* ordered SnS0.125Se0.75Te0.125 [Cmmm, no. 65]: PBEsol lowest optical-branch frequency at the BZ center (negative for an imaginary mode) 32.84 cm⁻¹
* TaMo8 [I4/mmm], +1.5% shear strain between [001] and [100]: EAM (force field) lowest optical-branch frequency at the BZ center (negative for an imaginary mode) 112.4 cm⁻¹
* C2INO [P-1], at 2 GPa: rVV10 lowest optical-branch frequency at the BZ center (negative for an imaginary mode) 42.15 cm⁻¹
* Sc4AuAg3 [P4/mmm, no. 123]: PBEsol lowest optical-branch frequency at the BZ center (negative for an imaginary mode) 53.89 cm⁻¹, phonon-limited in-plane resistivity ρ_ab at 300 K 28.30 μΩ-cm, c-axis resistivity due to electron-phonon scattering at 300 K 32.46 μΩ-cm, electron-phonon coupling constant λ 0.497, electron mean free path (EMFP) at 300 K 3.692 nm